Simulation summary

crystal; symmetry; functional; result
tetragonal KLaSn2O6 (potassium lanthanum tin oxide); #123; SevenNet-0+D3(BJ) (machine-learned potential); bulk modulus 142 GPa
trigonal Mg2CdCo3O6 (magnesium cadmium cobalt oxide); #156; PET-OMat-S (machine-learned potential); volume 10.4 Å³ per atom